Calculated properties

PBEsol gives Na2LiSc3N3Cl3 [Cm] an incompressibility of 65 GPa.